Simulation summary

Calculations on Ga$_{3}$InZn$_{4}$Zr$_{8}$ (Immm) with MACE-MPA-0 (machine-learned potential) (remark: doubtful) yield an energy of mixing from Zr2ZnIn and Zr2ZnGa in the I4/mmm structure of 2.763 meV/atom.